Calculations on rutile TiO2 with 3 Zr for Ti in 8 formula units (one quasi-random cell, stress-free, space group Cm, the ideal rutile cell's axes a ≤ b) with LDA (remark: not checked against measurements; the cell is polar, so this may be a frozen ferroelectric's response; undoped rutile TiO2 comes out much too soft; includes local shifts around the defects) yield an ionic polarization from formal charges of 10.3 μC/cm².
Calculations on a Zn atom (bonded to 5 O at 1.93 to 2.41 Å) in amorphous In-Ga-Zn oxide (In:Ga:Zn = 5:1:6) (defect-free, quenched sample 4) with r²SCAN (remark: such values missed their lab check; a learned potential made the glass) yield a quadrupole coupling C_Q of ⁶⁷Zn of -18.2 MHz and a field-gradient asymmetry η of 0.60.
With BEEF-vdW on rev-vdW-DF2 geometries, we obtain for an ordered monolayer of the carboxylic acid C13H10O2 (R-COOH → RCOO* + H*, R = biphenyl-4-yl, H* on a surface anion) on bare (001)-oriented monoclinic WO3 surface (packing density 1.84 molecules/nm², 1 per supercell) (remark: not checked against measurements; protons moved, so the layer isn't quite the equation's product) a reaction energy per molecule (from the uncoated surface and the gas, negative if favourable) of -1.08 eV.
With PBE0-D3(BJ), we obtain for gaseous Fe(iPr-amd)2 (iPr-amd: N,N'-diisopropylacetamidinato) an energy of the triplet relative to the quintet of 59.5 kJ/mol.
Calculations on Ru(10-15): cyclo[C(CC)CCC(CH2)CHCH]* → cyclo[C(CC)CCC(CH)CHCH]* + H* with harmonic transition-state theory on r2SCAN+rVV10//rev-vdW-DF2 (remark: the same calculation in rev-vdW-DF2 missed its lab check on barriers) yield a log10 of the forward rate constant in s⁻¹ (200 °C) of 6.0, a log10 of the forward rate constant in s⁻¹ (300 °C) of 7.3, a log10 of the forward rate constant in s⁻¹ (400 °C) of 8.1 and a log10 of the backward rate constant in s⁻¹ (300 °C, per site at unit coverages) of 7.9.
With PBE0-D3(BJ)//ωB97X-D3(BJ), we obtain for the dissociation of an isolated AlF2 molecule into AlF and F⁻ upon capture of a free electron (remark: not checked against measurements) a thermochemical threshold energy at 0 K of 1.28 eV.
With r2SCAN+rVV10//rev-vdW-DF2, we obtain for SiClF3* → SiClF2* + F* on C49 TiSi2(021) (Si-terminated, a < c < b setting) (remark: not checked against measurements) a reaction energy (each species adsorbed separately) of -0.56 eV.
With HSE06, we obtain for F(i) migration in B4 zinc monoxide (path: the lowest for long-range travel within one plane, charge -1) (remark: a rival form or path lies close; not checked against measurements) a migration volume (positive if pressure raises the barrier) of 1.9 Å³, a slope of the migration barrier with tensile biaxial strain in the (001) plane of -37 meV/%, a slope of the migration barrier with tensile strain under uniaxial stress along [100] (minimum over orientations) of -41 meV/% and a slope of the migration barrier with tensile strain under uniaxial stress along [100] (maximum over orientations) of 19 meV/%.
Calculations on an isolated pair of neutral Ca and Hg atoms (lowest electronic state found, spin-unrestricted) with scalar-relativistic r2SCAN yield an expectation value of S² (1.3 Å apart) of 2.01, an expectation value of S² (1.4 Å apart) of 2.01, an expectation value of S² (1.5 Å apart) of 2.01, an expectation value of S² (1.6 Å apart) of 2.01, an expectation value of S² (1.8 Å apart) of 2.00 and an expectation value of S² (2 Å apart) of 2.01.
With LAK on r2SCAN geometries, we obtain for an In atom (bonded to 5 O; to 6 O without the defect; 2.75 Å from the defect) at interstitial H (charge -1; as a hydroxyl; nearest metals Zn at 2.7 Å, In at 2.7 Å, In at 2.8 Å, Zn at 2.8 Å and In at 3.0 Å) in In-Zn-O in the amorphous phase (In:Zn at. ratio 1:1) (remark: such values missed their lab check, which had only other elements; a learned potential made the glass; it may ionize in a larger cell; metals trap two of the electrons, and in HSE06 such forms are almost never as stable as charge +1; includes a lasting rearrangement of the glass) a quadrupole coupling C_Q of ¹¹⁵In of -326 MHz.
Calculations on the band of the rock of CH3 bonded to C (mixed with the skeletal bend at N bonded to two C and Hf; skeletal bend at Hf bonded to three N and O; the 3rd highest in wavenumber of 3 such; one mode per cell) at the reacting site after the step O-H* + Hf(NEtMe)4 → O-Hf(NEtMe)3* + HNEtMe on Si(100)-(2×1), with one OH and one H on each dimer, and every OH on the same side of the row (1.2 nm² cell) with PBEsol (remark: not checked against measurements; the product may have lower forms) yield an infrared intensity (per cell, field normal to the surface) of 0.8 km/mol.
With r2SCAN+rVV10//rev-vdW-DF2, we obtain for splitting of chemisorbed SiH2OH into adsorbed SiHOH and a hydrogen adatom on Si-terminated Mo5Si3(110) (remark: not checked against measurements) a reaction energy (each species adsorbed separately) of 0.00 eV.